N_O in a-InGaZnO4 (cooling rate 270 K/ps), charge 0, with N bonded to Zn at 1.89 Å, Zn at 1.94 Å, Zn at 2.11 Å, In at 2.25 Å; r2SCAN (remark: a learned potential made the glass); Bader effective charge of that N: -1.17 e